First-principles data

compound; case; theory; remark; seg. energy w.r.t. mid-film (negative means favorable) [eV per La]
vacuum-separated ZrO₂ (101) slab containing 6 cation planes and constructed from the tetragonal structure (space group P42/nmc); indexed on a 3.6 × 3.6 × 5.2 Å cell, with 2 H2O taken up on each face, doped with 1 La for Zr and 1 interstitial H per 45 Å² cell, dopants in the outermost cation layer; PBEsol on r2SCAN+rVV10 geometries; "the same calculation in r2SCAN+rVV10 missed its lab check; includes a lasting rearrangement of the host"; -1.769